DFT results

Formula; Space group; System; Functional; Result; experimental value
Sr2PtCoSi2; P-4m2; -; DFT (PBEsol); "elastic constant C33 28.27 GPa; elastic constant C44 25.14 GPa; Poisson's ratio (Hill average) 0.176; longitudinal speed of sound in a polycrystal 3.531 km/s; transverse speed of sound in a polycrystal 2.214 km/s; elastic Debye temperature 256.7 K"; -
PbB2SnO6; R-3; -; r2SCAN meta-GGA; "elastic constant C33 119.3 GPa; elastic constant C44 41.62 GPa; Poisson's ratio (Hill average) 0.318; longitudinal speed of sound in a polycrystal 5.590 km/s; transverse speed of sound in a polycrystal 2.890 km/s; elastic Debye temperature 419.1 K"; -
CoNiP; P4/nmm; -; DFT (PBEsol); "elastic constant C33 474.2 GPa; elastic constant C44 91.75 GPa; Poisson's ratio (Hill average) 0.325; longitudinal speed of sound in a polycrystal 6.865 km/s; transverse speed of sound in a polycrystal 3.499 km/s; elastic Debye temperature 532.4 K"; -
Al4N3P; R3m; -; DFT (PBEsol); "elastic constant C33 347.6 GPa; elastic constant C44 47.61 GPa; Poisson's ratio (Hill average) 0.298; Vickers hardness (empirical estimate) 10.29 GPa; longitudinal speed of sound in a polycrystal 8.851 km/s; transverse speed of sound in a polycrystal 4.745 km/s"; -
Sc2Rh4Ag2B; I4/mmm; -; DFT (PBEsol); "elastic constant C33 264.7 GPa; elastic constant C44 61.55 GPa; Poisson's ratio (Hill average) 0.329; longitudinal speed of sound in a polycrystal 5.421 km/s; transverse speed of sound in a polycrystal 2.739 km/s; elastic Debye temperature 374.5 K"; -
CsFe2P2; I4/mmm; -; r2SCAN meta-GGA; "elastic constant C33 75.19 GPa; elastic constant C44 26.87 GPa; Poisson's ratio (Hill average) 0.233; longitudinal speed of sound in a polycrystal 4.721 km/s; transverse speed of sound in a polycrystal 2.786 km/s; elastic Debye temperature 336.3 K"; -
Ta8Cr; I4/mmm; -; r2SCAN meta-GGA; "elastic constant C33 300.7 GPa; elastic constant C44 62.73 GPa; Poisson's ratio (Hill average) 0.358; longitudinal speed of sound in a polycrystal 4.271 km/s; transverse speed of sound in a polycrystal 2.006 km/s; elastic Debye temperature 259.8 K"; -
disilicon hexaiodide (SiI3); R-3; -; HSE06+D3; "elastic constant C33 9.02 GPa; elastic constant C44 1.51 GPa; Poisson's ratio (Hill average) 0.256"; -
Nb3Ta2Mo2; R-3m; using the Nb3Ru2Mo2 cell parameters; r2SCAN meta-GGA; "elastic constant C33 362.5 GPa; elastic constant C44 95.26 GPa; Poisson's ratio (Hill average) 0.391; longitudinal speed of sound in a polycrystal 5.431 km/s; transverse speed of sound in a polycrystal 2.295 km/s; elastic Debye temperature 307.2 K"; -
magnesium antimonate (MgSb2O6); P-31m; -; vdW-DF2; "elastic constant C33 134.5 GPa; elastic constant C44 49.45 GPa; Poisson's ratio (Hill average) 0.271; longitudinal speed of sound in a polycrystal 5.910 km/s; transverse speed of sound in a polycrystal 3.315 km/s; elastic Debye temperature 473.1 K"; -
IrGa2Al6; P-62m; -; HSE06 hybrid DFT; "elastic constant C33 105.0 GPa; elastic constant C44 39.60 GPa; Poisson's ratio (Hill average) 0.285; longitudinal speed of sound in a polycrystal 5.300 km/s; transverse speed of sound in a polycrystal 2.905 km/s; elastic Debye temperature 378.3 K"; -
NiAs-type barium monoxide; P63/mmc; -; DFT (PBEsol); "elastic constant C33 171.2 GPa; elastic constant C44 26.02 GPa; Poisson's ratio (Hill average) 0.323; longitudinal speed of sound in a polycrystal 4.312 km/s; transverse speed of sound in a polycrystal 2.204 km/s; elastic Debye temperature 270.2 K"; BaO (rock salt, Fm-3m): Poisson's ratio = 0.256 (single crystal, 298 K, Hill average from single-crystal constants, ultrasonic pulse), longitudinal speed of sound = 4.528 km/s (296 K, adiabatic, Hill average of single-crystal constants, ultrasonic pulse), transverse speed of sound = 2.476 km/s (296 K, adiabatic, Hill average of single-crystal constants, ultrasonic pulse), Debye temperature = 290.9 K (298 K, from elastic constants, Hill average of single-crystal elastic constants, ultrasonic pulse)
K2AlH5; P4/mmm; -; HSE06 hybrid DFT; "elastic constant C33 62.79 GPa; elastic constant C44 15.37 GPa; Poisson's ratio (Hill average) 0.209; longitudinal speed of sound in a polycrystal 5.293 km/s; transverse speed of sound in a polycrystal 3.210 km/s; elastic Debye temperature 423.4 K"; -
wurtzite indium(III) phosphide; -; -; DFT (PBEsol); "elastic constant C33 130.0 GPa; elastic constant C44 26.43 GPa; Poisson's ratio (Hill average) 0.294; Vickers hardness (empirical estimate) 4.818 GPa; longitudinal speed of sound in a polycrystal 4.785 km/s; transverse speed of sound in a polycrystal 2.586 km/s"; "InP (F-43m): longitudinal speed of sound = 5.13 km/s; InP (cubic, F-43m): Knoop hardness = 535 kgf/mm² (298 K); InP (zincblende, F-43m): Poisson's ratio = 0.37 (single crystal, 300 K, stress and strain within (111) plane, derived from measured elastic constants, ultrasound velocity), transverse speed of sound = 3.103 km/s (300 K, one of two shear modes)"
WRu8; I4/mmm; -; DFT (PBEsol); "elastic constant C33 499.8 GPa; elastic constant C44 244.2 GPa; Poisson's ratio (Hill average) 0.271; longitudinal speed of sound in a polycrystal 6.593 km/s; transverse speed of sound in a polycrystal 3.693 km/s; elastic Debye temperature 512.2 K"; -
Nb3RuMo4; P4/mmm; -; HSE06 hybrid DFT; "elastic constant C33 408.6 GPa; elastic constant C44 63.55 GPa; Poisson's ratio (Hill average) 0.358; longitudinal speed of sound in a polycrystal 6.000 km/s; transverse speed of sound in a polycrystal 2.823 km/s; elastic Debye temperature 375.4 K"; -